Calculated properties

With optB86b-vdW, we obtain for Mg2LuAg (space group No. 216) a formation enthalpy of -0.1 eV per atom.

Calculations on TiPt2Cu (space group No. 139) with hybrid DFT (HSE06) (remark: without LO-TO splitting) yield a top zone-centre optical mode of 243 cm⁻¹.

With vdW-DF2, we obtain for TiTaSnSe6 (space group No. 156) a V/N of 27 Å3/atom.

With hybrid DFT (HSE06), we obtain for CdInGaSe2Te2 (space group No. 5) (+2.4% strain along the [001] axis, no transverse cell relaxation) a theoretical direct band gap of 1.720 eV.